Computed values

ZnCdMg2S3O [No. 6] / r2SCAN (remark: doubtful: it includes the strain energy of another functional's geometry) / energy of mixing ΔE_mix (reference states: Mg2CdZnO4 and Mg2CdZnS4, both in space group Pm): 21.76 meV/atom